Calculated properties

We ran MS1 on a substitutional Sn impurity at the Sb site in Sr3Pd4Bi2Sb2 (strontium palladium bismuth antimonide) (space group P-3m1, no. 164) (25% Sn) and found that its near-Fermi-level density of states (DOS, window half-width ≈ 0.4 eV) is 0.423 states/eV per atom.